Simulation summary

Task: estimate the r²SCAN result for tetragonal ordered Na$_{0.25}$Li$_{0.75}$NH$_2$ in I$\bar{4}$, #82.
Answer: longitudinal e$_{max}$ 0.17 C m⁻², absolute value of the hydrostatic piezoelectric modulus d$_h$ 0.0 pC/N and maximum effective transverse piezoelectric coefficient e$_{31}$,f 0.35 C m⁻²

Q: What does r2SCAN + spin-orbit coupling give for hole-type charge carriers in monoclinic Tl$_2$PbZrS$_4$ in C2/c, #15 (remark: The undoped crystal's own electrons and holes change the coefficient by 10 μV/K or more up to 10¹⁸ per cm³ at 900 K, and the second set's often at heavier doping and lower temperature too. Those values hang on the gap, and on giving electrons and holes the same relaxation time. r2SCAN usually makes a gap too narrow. HSE06 gives these bands a gap of 1.19 eV)?
A: The maximum S²σ/τ at room temperature is 4.0 ×10¹⁰ W/(m K² s), the maximum S²σ/τ at 600 K is 11 ×10¹⁰ W/(m K² s) and the maximum S²σ/τ at 900 K is 22 ×10¹⁰ W/(m K² s).